one additional He atom incorporated in an amorphous WSi2 matrix, in one cell, at the most stable site, with nearby atoms Si 2.55, Si 2.64, Si 2.68, Si 2.69, Si 2.71, Si 2.73, Si 2.75, W 2.96, W 3.39, W 3.41, W 3.44, W 3.45, W 3.55, W 3.61, W 3.76 Å away, without zero-point energy by PBEsol on rescaled r2SCAN geometries (remark: not checked against measurements; a most stable site has a host atom moved to another place, and a lower one may have been missed; a learned potential made the glass) => solution energy at the most stable site (per atom, from He gas) 1.08 eV
a free-standing (011) film of 5 cation layers cut from polar orthorhombic (Pmn21) HfO2, indexed on a 3.4 × 5.1 × 3.8 Å cell, at -1.5% biaxial strain, bare, faces named by its polarization as cut by r2SCAN+rVV10 (remark: not checked against measurements; the film left that phase as it relaxed, and what it became depends on the search; the k-mesh can miss a band edge) => ionisation energy (polarization's positive face) 7.01 eV, ionisation energy (polarization's negative face) 7.01 eV, electron affinity (polarization's positive face) 2.56 eV, electron affinity (polarization's negative face) 2.56 eV, calculated band gap (counting any surface states) 4.45 eV
bare anatase TiO2(101), Xe atom (no bond to the surface) of reacted XeF2 (split into Xe (with no bond to the surface) and 2 × F (on Ti)), coverage 0.86 per nm² by r2SCAN+rVV10 (remark: other products may be lower) => height above the adsorbate-free surface's top heavy atom 3.2 Å
one extra Ag atom in phosphosilicate glass whose P:Si atomic ratio is 1:8, Fermi level at the middle of the band gap by DD-PBE0 on r2SCAN geometries (remark: not checked against measurements; the glass is a bond-switching model) => most stable charge state 1 e
hexagonal GaN, Fe dopant on a Ga site next to the N vacancy, net spin moment: 5 μB for charge +3, 4 μB for charge +2, metastable defect configuration for charge +3 by DD-r2SCAN => mass-weighted displacement ΔQ between the charge states (+3/+2) 2.04 amu^½ Å, largest displacement of an atom between the charge states (+3/+2) 0.12 Å
the gas-phase ligand exchange WH3(O)F + AlH3 → WH4(O) + AlH2F by collision-limit rate theory on r2SCAN-D4//ωB97X-D3(BJ) (remark: not checked against measurements; no saddle was found, and the real rate may be far lower; the pair may be trapped as a complex) => log10 of an upper bound on the rate constant in cm³ molecule⁻¹ s⁻¹ (100 °C, high-pressure limit) -10.7, log10 of an upper bound on the rate constant in cm³ molecule⁻¹ s⁻¹ (200 °C, high-pressure limit) -10.2, log10 of an upper bound on the rate constant in cm³ molecule⁻¹ s⁻¹ (300 °C, high-pressure limit) -10.0, log10 of an upper bound on the rate constant in cm³ molecule⁻¹ s⁻¹ (400 °C, high-pressure limit) -9.8
gas-phase dissociative ionization e⁻ + WCl5(NMe3) → WCl4(NMe3)⁺ + Cl + 2 e⁻ by B2GP-PLYP-D3(BJ)//ωB97X-D3(BJ) (remark: not checked against measurements) => thermochemical threshold energy at 0 K 9.89 eV
α-cristobalite SiO2(101) with 4.9 single silanols per nm², reaction O-SiH(NMe2)2* + OH → O-SiH(NMe2)(OH)* + NMe2 (ligand's substitution by a radical; following O-H* + SiH(NMe2)3 → O-SiH(NMe2)2* + HNMe2; the grafted Si is bonded to one O of the surface), 1.63 nm² cell by HSE06-D3(BJ)//r2SCAN+rVV10 with a CCSD(T) cluster correction (remark: not checked against measurements; an electron probably moves, or a bond changes, on adsorption; the surface has already gained unpaired spins) => adsorption energy before reaction (negative if bound) -1.81 eV
orthorhombic MgZnO2 (Pmc2₁) doped with Ce at 3.12% of the Zn sites, i.e. 6.6×10²⁰ Ce per cm³, ordered alloy, neutral dopants in a periodic supercell, undoped r2SCAN lattice parameters, without SOC by TASK on r2SCAN geometries (remark: not checked against measurements) => Fermi level above the conduction band edge 0.652 eV
Ti on Ga's site with added H near the interface of amorphous Al2O3 on β-Ga2O3(-201), interface 1, 2.3 Å deep in β-Ga2O3 by HSE06 hybrid DFT (remark: one site in one model; its depth differs with its charge) => net spin moment (charge state -1) 1 μB, largest Hirshfeld spin of one atom, on Ti (charge state -1) 0.87 μB
zinc blende Si0.5Ge0.5, Hg dopant on a Si site, an ordered alloy, charge 0, spin 1, about C3v symmetry, nucleus: Si with 4 Ge at 2.36 to 2.41 Å, 2.36 Å from the atom with the most spin, mean of 3 alike by r2SCAN on HSE06 geometries (remark: the ground state is unsure) => net spin on the atom (in its Voronoi cell) 0.009 electrons
additional silver atom in the amorphous GeSe2 matrix, Fermi level at the middle of the band gap by PBEsol on r2SCAN geometries (remark: not checked against measurements; a learned potential made the glass; no lower charge was tried; the guest binds to a flaw of the glass in some cells) => most stable charge state -1 e
monoclinic (P21/c) ZrO2 where Al occupies 3.12% of the cation sites and H occupies 1.56% of the anion sites, relaxed lattice parameters and positions (zero stress), one Zr31AlO63H SQS, no configurational averaging by r2SCAN+rVV10 => mean static permittivity (at fixed strain) 19.2, lowest principal static permittivity (at fixed strain) 15.8, middle principal static permittivity (at fixed strain) 20.2, highest principal static permittivity (at fixed strain) 21.5
the reaction CH3CH2I* → CH3CHI* + H* on Mo(110) precovered with 5.3 I per nm², 1.12 nm² cell by rev-vdW-DF2 (remark: this method missed its lab check on clean surfaces' barriers; the barrier may be too high, as the path starts above the reactants' lowest state; the layer rearranges into a higher form than its reference, and a lower one may exist; the clean surface's value is doubtful) => energy of the transition state less that on the clean surface, both relative to the gas 1.47 eV
gas-phase oxidative addition Rh(MeC(NMe)2)(CO)2 + Cl2 → Rh(MeC(NMe)2)Cl2(CO)2, Me-amd: N,N'-dimethylacetamidinate by transition-state theory with Eckart tunneling on PW6B95-D3(BJ)//ωB97X-D3(BJ) (remark: the same calculation in ωB97M-V missed its lab check on rates; spin-contaminated; may be far slower at low pressure) => log10 of the rate constant in cm³ molecule⁻¹ s⁻¹ (100 °C, high-pressure limit) -17.4, log10 of the rate constant in cm³ molecule⁻¹ s⁻¹ (200 °C, high-pressure limit) -16.6, log10 of the rate constant in cm³ molecule⁻¹ s⁻¹ (300 °C, high-pressure limit) -16.0, log10 of the rate constant in cm³ molecule⁻¹ s⁻¹ (400 °C, high-pressure limit) -15.6
Al3Hf (I4/mmm), free-standing 1.99 nm thick (001) film, D022-ordered, 9-monolayer slab, Al termination at both surfaces by PBEsol on rescaled r2SCAN geometries (remark: not checked against measurements) => excess energy over the bulk crystal (0 K, surplus atoms referred to Al metal) 0.145 eV/atom, excess energy per nominal surface area (0 K, surplus atoms referred to Al metal) 1.37 J/m²